DFT results

- GaS (C2/m, no. 12): rev-vdW-DF2 GH 22.50 GPa, Young's modulus E in the Hill approximation 55.31 GPa, νH 0.229
- honeycomb layered Na3SbCo2O6 (010) surface, 4.5 Å slab: HSE06 (remark: doubtful: it includes the strain energy of another functional's geometry) specific surface energy 0.92 J/m2
- Ta3Mo2 (110) surface (I4/mmm, no. 139), 4.5 Å slab: PBEsol specific surface energy 2.91 J/m2
- Rh3CuAl2 (P4/mmm, no. 123), neutral rhodium-site vacancy (8-fold site), supercell size: 24 atoms: HLE17 DOS near EF (about ±0.4 eV) 0.389 states/eV per atom
- ScZrSi (P-62m, no. 189), neutral zirconium-on-silicon antisite defect (next to 6 Sc and 3 Zr), 27-site supercell, all Δμ = 0 relative to the elemental phases: OFR2 (remark: doubtful: it includes the strain energy of another functional's geometry) formation enthalpy 3.32 eV
- Al2O3 (P63/mmc, no. 194), neutral aluminum-site vacancy (5-fold site), Al-rich limit, 40-atom supercell: vdW-DF-C09 (remark: doubtful: it includes the strain energy of another functional's geometry) formation enthalpy 11.63 eV
- AgTeSe4 (P2/c, no. 13): PET-OMAD-S (machine-learned potential) (remark: doubtful: it relaxed to a cell whose proportions differ from the given one's by over 8%) GH 9.74 GPa, Young's modulus E in the Hill approximation 27.06 GPa, νH 0.389, longitudinal wave velocity of the polycrystalline aggregate 3.047 km s⁻¹, S-wave velocity of the polycrystalline material 1.299 km s⁻¹, elastic-constant Debye temperature TD 146.8 K
- BaMnPtO6 (P312), (11-20) surface, 7.7 Å film: r2SCAN+rVV10 highest spin magnetic moment among all atomic sites 2.561 μB
- MgCrO4 (C2/m), P substituting for O (site 3 of 5), 1 in 32: r2SCAN ΔE_sub 4.01 eV
- BaZnGa2Al (I-4m2, no. 119), neutral aluminum-on-zinc antisite defect, supercell size: 25 atoms: HSE06 DOS near EF (about ±0.4 eV) 0.247 states/eV per atom
- MgHf2Pd9 (P4/mmm, no. 123), neutral palladium-on-hafnium antisite defect, supercell size: 24 atoms: SCAN+rVV10 DOS near EF (about ±0.4 eV) 0.745 states/eV per atom
- Au3In2Sb (C2/m, no. 12), neutral hydrogen interstitial defect, 36-site supercell, all Δμ = 0 relative to the elemental phases: r2SCAN+SOC (remark: doubtful: it includes the strain energy of another functional's geometry) formation enthalpy 0.82 eV
- FrTl2Cl3 (100) surface (I4/mmm, no. 139), 7.0 Å slab: N12-SX (remark: doubtful: it includes the strain energy of another functional's geometry) specific surface energy 0.18 J/m2
- Li3N (P6/mmm), S substituting for N, 1 in 8: LAK (remark: doubtful: it includes the strain energy of another functional's geometry) ΔE_sub -0.91 eV
- MgPb2SnSe4 (010) surface (C2/m, no. 12), 10.4 Å slab: TM CBM depth below vacuum 4.09 eV
- WIrRh, (010) thin film, approximately 9 Å thick, indexed in the ordered unit cell, with Ni on the outermost Ir sites: HSE06 DOS near EF (about ±0.2 eV) 0.604 states/eV per atom
- Co8Pt (I4/mmm, no. 139): r2SCAN+rVV10 DOS near EF (about ±0.4 eV) 0.795 states/eV per atom, spin polarization near EF -66.23 %, highest spin magnetic moment among all atomic sites 1.995 μB
- La2RuPt3P4 (P-4m2, no. 115), neutral phosphorus self-interstitial, supercell size: 30 atoms: PBEsol DOS near EF (about ±0.4 eV) 0.386 states/eV per atom
- GaAsO4 (C2221, no. 20): LDA computed VBM–CBM gap 3.39 eV
- MoSTe (Pmmn), sheet, 1 layer: HSE06+BSE binding energy of the lowest Q = 0 exciton 0.471 eV, E_opt (first bright exciton) 1.325 eV
- CdHgZn6Te3Se5 (Cm, no. 8): AM05 (remark: doubtful: it includes the strain energy of another functional's geometry) energy relative to the composition-weighted average of CdHgZn6Te8 and CdHgZn6Se8 in their Cm forms 22.52 meV atom⁻¹
- PbClBr (110) surface (Pnma, no. 62), 7.8 Å slab: HSE06 E_vac − E_VBM 7.39 eV
- Hf6CoPd2 (Amm2, no. 38): r2SCAN+rVV10 DOS near EF (about ±0.2 eV) 0.981 states/eV per atom
- FeCo2Ge2 (Pmma), Sb substituting for Ge (9-fold site), 25% Sb: PBEsol DOS near EF (about ±0.4 eV) 0.895 states/eV per atom, spin polarization near EF -29.21 %, total spin moment ms of the cell 5.047 μB, highest spin magnetic moment among all atomic sites 2.186 μB